Simulation summary

HfGeO₄ in P4̄2₁m, no. 113 by r2SCAN meta-GGA -> lowest zone-center optical phonon frequency (negative if imaginary) 93.99 cm^-1
AgSbSeTe in P3m1, no. 156, biaxial ε∥ = -1%, (0001) plane by DFT (PBE) -> lowest zone-center optical phonon frequency (negative if imaginary) 45.34 cm^-1
Ga₂AlP₃ in P3m1, no. 156, biaxial ε∥ = +1.2%, (0001) plane by DFT (PBEsol) -> lowest zone-center optical phonon frequency (negative if imaginary) 51.16 cm^-1
MgI₂ in R3̄m, no. 166, biaxial ε∥ = -2.4%, (0001) plane by vdW-DF -> lowest zone-center optical phonon frequency (negative if imaginary) 62.45 cm^-1
ScZnAlO₄ in R3m, no. 160, +2% equibiaxial strain in (0001), other strain components zero by DFT (PBEsol) -> lowest zone-center optical phonon frequency (negative if imaginary) 109.1 cm^-1
TiSnS₃Se in P3m1, no. 156 by DFT-LDA -> lowest zone-center optical phonon frequency (negative if imaginary) 32.56 cm^-1
GeS, sheet by DFT (PBEsol) -> lowest zone-center optical phonon frequency (negative if imaginary) 83.14 cm^-1
orthorhombic SiSe₂ in Ibam, no. 72, biaxial ε∥ = -1.5%, (100) plane by rev-vdW-DF2 -> lowest zone-center optical phonon frequency (negative if imaginary) 54.14 cm^-1
WSe₂, nanosheet, cell parameters taken from WS₂ by revPBE -> lowest zone-center optical phonon frequency (negative if imaginary) 169.9 cm^-1
K₄ZrCO₆ in Imm2, no. 44 by CHGNet 0.3.0 (machine-learned potential) -> lowest zone-center optical phonon frequency (negative if imaginary) 51.92 cm^-1
InN, biaxial ε∥ = +2.4%, (0001) plane by DFT (PBEsol) -> lowest zone-center optical phonon frequency (negative if imaginary) 81.73 cm^-1
rock-salt SiC in Fm-3m, +1% biaxial strain in the (001) plane by PET-OMat-S (machine-learned potential) -> lowest zone-center optical phonon frequency (negative if imaginary) 358.4 cm^-1
HfCo2 in Fd-3m, on the lattice of TiCo2 by DFT (PBEsol) -> lowest zone-center optical phonon frequency (negative if imaginary) 120.5 cm^-1
alpha-quartz SiO₂, biaxial ε∥ = -1.5%, (0001) plane by DFT (PBEsol) -> lowest zone-center optical phonon frequency (negative if imaginary) 125.6 cm^-1, ε∞ (isotropic average) 2.520 [observed: unstrained SiO2 (α-quartz, P3121): electronic permittivity 2.4]
Ta₂VN₃ in P3, no. 143 by MACE-MPA-0 (machine-learned potential) -> lowest zone-center optical phonon frequency (negative if imaginary) 91.93 cm^-1
LaSc2FeO6 in R32 by SevenNet-0 (machine-learned potential) -> lowest zone-center optical phonon frequency (negative if imaginary) -196.4 cm^-1
ordered Mg₀.₅Hg₀.₅S in R3m, no. 160, uniaxially strained by -1.6% along [112̄0] by PBE+D3 -> lowest zone-center optical phonon frequency (negative if imaginary) 47.46 cm^-1
Hf₅ZrN₆ in P2/m, no. 10 by PET-MAD-S 1.6 (machine-learned potential) -> lowest zone-center optical phonon frequency (negative if imaginary) 101.9 cm^-1
Pt3Fe3Co2 in P-4m2 by PET-OMat-S (machine-learned potential) -> lowest zone-center optical phonon frequency (negative if imaginary) 80.19 cm^-1
PtSSe, nanosheet, biaxial strain ε∥ = -0.8% by DFT (PBEsol) -> lowest zone-center optical phonon frequency (negative if imaginary) 208.9 cm^-1
Al2NP in P3m1 by DFT-LDA -> lowest zone-center optical phonon frequency (negative if imaginary) 148.8 cm^-1
tetragonal SiS₂ in I4̄2d, no. 122, uniaxially strained by -3% along [100] by DFT (PBE) -> lowest zone-center optical phonon frequency (negative if imaginary) 115.8 cm^-1
Na4Br3Cl in Pm-3m, on the lattice of Ag4Br3Cl by DFT (PBEsol) -> lowest zone-center optical phonon frequency (negative if imaginary) 50.97 cm^-1
CdSn3O4 in P4mm by rVV10 -> lowest zone-center optical phonon frequency (negative if imaginary) 20.01 cm^-1